Compound  Space group  Case  Method  Remark  γ_surf [J m⁻²]
(001)-oriented indium vanadate-V surface  -  9.8 Å thin film  MACE-MPA-0 (machine-learned potential)  -  0.79
(010)-oriented SrGaP surface  #62  9.1 Å thin film  DFT-PBEsol  -  0.86
(111)-oriented Cu3Au-type PtNi3 surface  -  6.2 Å thin film  DFT (LDA)  -  2.33
(110)-oriented CoPt5Ni4 surface  #123  3.8 Å thin film  DFT (r2SCAN)  -  2.26
(10-10)-oriented Y4PdAg2Ga surface  #166  5.8 Å thin film  PET-OMAD-S (machine-learned potential)  -  1.11
(001)-oriented MgRuO4 surface  #14  5.0 Å thin film  DFT (r2SCAN)  -  0.97
(100)-oriented Y3Cu2 surface  #65  6.6 Å thin film  DFT (r2SCAN)  -  1.21
(100)-oriented PrCu9Cd2 surface  #127  4.2 Å thin film  DFT-PBEsol  -  1.51
(001)-oriented Mn6Co5Ni surface  #71  18.0 Å thin film  BEEF-vdW  doubtful: it includes the strain energy of another functional's geometry  2.48
CdGaSbSe  R3m  (11-20) surface, 10.8 Å film  hybrid DFT (HSE06)  -  0.40
(100)-oriented Li4OBr2 surface  #139  7.8 Å thin film  PET-OMat-S (machine-learned potential)  -  0.31
(100)-oriented MoIr2 surface  #62  4.8 Å thin film  hybrid DFT (HSE06)  doubtful: it includes the strain energy of another functional's geometry  3.16
(110)-oriented Zr2MnRh surface  #123  9.0 Å thin film  hybrid DFT (HSE06)  doubtful: it includes the strain energy of another functional's geometry  1.30
Ti2NbIn  Fm-3m  (110) surface, 9.2 Å film  r²SCAN+rVV10  -  2.10
Na3Sr3Sb2Bi  P-62m  (10-10) surface, 7.1 Å film  MS1  doubtful: it includes the strain energy of another functional's geometry  0.64
(0001)-oriented VAu3 surface  #194  9.2 Å thin film  DFT (r2SCAN)  not the ground state  1.01
(100)-oriented ordered AgCl0.5Br0.5 surface  #42  16.8 Å thin film  DFT-PBEsol  -  0.09
Sc4FeAl3  P4/mmm  (110) surface, 4.5 Å film  hybrid DFT (HSE06)  doubtful: it includes the strain energy of another functional's geometry  1.53
(100)-oriented U2Fe2Sn surface  #127  7.2 Å thin film  DFT-PBEsol  -  1.85
(11-20)-oriented Ca2MgIn6 surface  #164  9.6 Å thin film  rev-vdW-DF2  doubtful: it includes the strain energy of another functional's geometry  0.73
(010)-oriented Sr2Ir2Si surface  #15  9.2 Å thin film  PET-OMat-S (machine-learned potential)  -  0.92
(100)-oriented Ag2CuSnSe4 surface  #82  14.7 Å thin film  DFT (r2SCAN)  -  0.51
(100)-oriented Pt4Pd4Bi surface  #139  4.2 Å thin film  rev-vdW-DF2  doubtful: it includes the strain energy of another functional's geometry  1.98
(001)-oriented MgRh2Si surface  #63  10.5 Å thin film  r²SCAN+rVV10  doubtful: it includes the strain energy of another functional's geometry  2.27